Calculated properties

| formula | space group | functional | result |
|---|---|---|---|
| SrNi2B2 | Cmcm | DFT (r2SCAN) | ΔH_f -0.39 eV atom⁻¹ |
| Sc48AgZn7Ga8C16 | Fm-3m | DFT (r2SCAN) | maximum on-site magnetic moment 0.20 Bohr magnetons; magnetization 0.03 T; absolute DOS spin polarization at E_F 6 % |
| Fe2Cu3O6 | Im-3m | r²SCAN+U | shear modulus 58 GPa; Young's modulus 150 GPa |
| Zr2Te3F2 | P-1 | r²SCAN+rVV10 | calculated density 5.63 g/cm3; decomposition energy (negative if stable) 58 meV per atom; cohesive energy per atom 5.12 eV atom⁻¹; electronic DOS g(E_F) 0.12 per eV per atom |
| Ru3O4 | P2/m | DFT (r2SCAN) | ΔH_f -0.95 eV atom⁻¹ |
| MgB7 | Amm2 | DFT (r2SCAN) | net magnetic moment μ 0.00 μB per atom |
| ZrWTe4 | P-6m2 | r²SCAN+rVV10 | calculated density 7.70 g/cm3; decomposition energy (negative if stable) 138 meV per atom; cohesive energy per atom 4.51 eV atom⁻¹; electronic DOS g(E_F) 0.24 per eV per atom |
| RuGdO3 | Cmcm | DFT (r2SCAN) | bulk modulus B_0 219 GPa |
| CoAlB3O8H | Cmce | hybrid DFT (HSE06) | theoretical VBM–CBM gap 3.81 eV |
| BaCo4Pt2 | P42/mnm | DFT (r2SCAN) | calculated density 10.58 g/cm3; decomposition energy (negative if stable) 280 meV per atom; cohesive energy per atom 4.71 eV atom⁻¹; electronic DOS g(E_F) 0.48 per eV per atom |
| LiBe3AlC2H2 | P63mc | DFT (r2SCAN) | calculated density 1.83 g/cm3; decomposition energy (negative if stable) 60 meV per atom; cohesive energy per atom 4.29 eV atom⁻¹ |
| Al6Co7Mn | R-3 | DFT (r2SCAN) | calculated density 6.58 g/cm3; decomposition energy (negative if stable) 22 meV per atom; cohesive energy per atom 4.60 eV atom⁻¹; electronic DOS g(E_F) 0.36 per eV per atom |